| Formula | Symmetry | System | Method | Average outward breathing displacement of the defect's nearest neighbours [Å] | Maximum displacement of a host atom from its unrelaxed position [Å] |
|---|---|---|---|---|---|
| tetratantalum hafnium pentacarbide | C2/m | neutral antisite Hf on the Ta sublattice (site 1 of 2), 30-atom supercell | DFT-PBEsol | 0.029 | 0.038 |
| ScGaAl2O6 | R3 | neutral antisite Al on the Sc sublattice, 40-atom supercell | DFT-PBE | -0.208 | 0.208 |
| TiMoS4 | P-6m2 | neutral S-site vacancy (next to 3 Mo), 24-atom supercell | r2SCAN+D3(BJ) | -0.013 | 0.065 |
| CsCl-type MnHg | Pm-3m | neutral antisite Mn on the Hg sublattice, 32-atom supercell | DFT-PBE | -0.078 | 0.141 |
| PbCd2Zn3Se6 | Cm | neutral Cd-site vacancy (site 2 of 2), 36-atom supercell | DFT-PBE | -0.401 | 1.164 |
| SnSi4C5 | P3m1 | neutral Si-site vacancy (site 2 of 4), 30-atom supercell | DFT-PBE | 0.350 | 0.407 |
| LiYAgP2 | P2/m | neutral antisite Y on the Li sublattice, 30-atom supercell | DFT-PBEsol | 0.142 | 0.231 |
| Ge2Si3C3Sn2 | P3m1 | neutral antisite Si on the Ge sublattice (3-fold site), 30-atom supercell | DFT-PBEsol | -0.028 | 0.034 |
| ScAuGe | P6_3mc | neutral Ge-site vacancy, 36-atom supercell | DFT-PBE | -0.103 | 0.258 |
| GeSb2Se4 | R3m | neutral Sb-site vacancy (site 2 of 2), 28-atom supercell | rev-vdW-DF2 | -0.011 | 0.388 |
| Ge3Si3N8 | Pm | neutral N-site vacancy (site 4 of 8), 28-atom supercell | DFT-PBEsol | -0.072 | 0.252 |
| Ga3PAsSb | Imm2 | neutral antisite P on the Sb sublattice, 30-atom supercell | DFT-PBEsol | -0.200 | 0.211 |
| Ge2Si | C2/m | neutral antisite Ge on the Si sublattice, biaxial ε∥ = +0.5% in (001) ({311} in cubic indices), 36 atoms/cell | DFT-PBEsol | 0.038 | 0.043 |
| InScZnO4 | R3m | neutral Zn-site vacancy, 49-atom supercell | DFT-PBEsol | 0.335 | 0.432 |
| Cd4HgSe2Te3 | Imm2 | neutral antisite Hg on the Cd sublattice (site 2 of 4), 30-atom supercell | DFT-r2SCAN | 0.018 | 0.038 |
| Hf2Zr2C3N | R3m | neutral antisite C on the N sublattice, 32-atom supercell | DFT-PBEsol | -0.011 | 0.021 |